Computed values

Within DFT (LDA), chalcopyrite zinc silicon nitride (at 10 gigapascals) is found to have a calculated E_gap of 3.26 eV.
Y2HfO3 (I4/mmm) was studied in DFT-HSE06, where its average volume per atom equals 13.2 Å³/atom.
Within DFT-r2SCAN, Ba2BrH3 (#164) (remark: without LO-TO splitting) is found to have a highest optical phonon frequency at Γ of 901 1/cm.
CdGeO4Zn (#26) was studied in DFT-HSE06 (remark: doubtful: it relaxed to a cell whose proportions differ from the given one's by over 8%), where its electron effective mass equals 0.26 m₀.
intermetallic NbRh (#10) was studied in DFT-r2SCAN, where its N(E) within ~0.2 eV of EF equals 0.977 states/eV per atom.
Within DFT-r2SCAN, intermetallic La2AuAg3 (#25) (at 4 gigapascals) is found to have a d_max from La to its first coordination shell of 3.537 Å and a relative change in volume ΔV/V0 of -5.997 %.
lead zinc telluride (PbZnTe2) (#115) (lattice parameters set to HgZnTe2 values) was studied in MACE-MPA-0 (machine-learned potential), where its lowest zone-center optical phonon frequency (negative if imaginary) equals -37.43 1/cm.
Within DFT-r2SCAN, CNTi2 (#36) (remark: doubtful) is found to have a bulk resistivity at room temperature of 95.8 μΩ cm.
intermetallic Ca2PdNiZn (#44) (at 20 gigapascals) was studied in r²SCAN+rVV10, where its N(E) within ~0.2 eV of EF equals 0.422 states/eV per atom.
Within DFT-HSE06, hafnium indium gallium nitride (Hf4InGaN2) (#187) is found to have a N(E) within ~0.2 eV of EF of 0.267 states/eV per atom.
Hf3N2S2Zr (#156) was studied in LAK (remark: doubtful: it includes the strain energy of another functional's geometry), where its E_form equals -1.59 eV atom⁻¹.
Within PBEsol+DMFT, intermetallic TiCoRuCu (#216) is found to have a largest lasting magnetic moment of any d shell in the paramagnetic regime of 0.400 Bohr magnetons, a max. d-shell μ_inst of 1.576 Bohr magnetons and a QP mass enhancement of 1.337.